Calculated properties

1. Ga-Zn-O in the amorphous phase (Ga:Zn at. ratio 2:1), Ga atom (bonded to 4 O; 3.66 Å from the defect) at an O vacancy (charge +2; the missing O was bonded to 3 Ga; nearest metals Ga at 2.7 Å, Ga at 2.7 Å, Ga at 3.3 Å, Zn at 3.3 Å and Ga at 3.3 Å): HSE06 on r²SCAN geometries (remark: such values missed their lab check; a learned potential made the glass; the sign means little, as η is near 1) ⁷¹Ga quadrupole coupling constant (C_Q) -15.1 MHz
2. pristine wurtzite ZnO(10-10), C atom (in C5HF6O2; bonded to O and 2 C; one of 2 alike) of reacted hexafluoroacetylacetone (enol) (split into C5HF6O2 (on Zn) and H (on O)), coverage 0.75 per nm²: r²SCAN+rVV10 (remark: other products may be lower) C–O bond length 1.26 angstrom, smallest bond length d(C–C) 1.39 angstrom, largest bond length d(C–C) 1.54 angstrom, vertical offset Δz from the highest non-H atom of the pre-adsorption surface 2.4 angstrom
3. the gas-phase oxidative addition MoBr4 + CH4 → MoH(CH3)Br4: ωB97X-D3(BJ) Δ‡S at 298 K and 1 bar (singlet PES, referenced to separated reactants) -142.8 J/(mol K), ΔZPVE from the separated reactants to the singlet TS 0.7 kJ mol⁻¹
4. β-Si3N4(0001) with 6.0 NH2 and 6.0 NH per nm², reaction Cr(CO)6 → Cr(CO)5* + CO (neutral ligand's displacement), 1.50 nm² cell: r²SCAN+rVV10 zero-point energy correction to the activation energy from the adsorbed state -0.05 eV, zero-point vibrational contribution to the energy of the activated complex, relative to the separated reactants -0.04 eV, ZPE contribution to the adsorption energy of the precursor state before reaction 0.01 eV, zero-point correction to ΔE_rxn, from the separated reactants to the separated products -0.03 eV